Calculated properties

the Σ3 (22-1)/(001)[1-10] asymmetric tilt grain boundary in diamond-cubic Si was studied in r²SCAN, where its nearest-neighbor Si-Si distance equals 2.31 Å.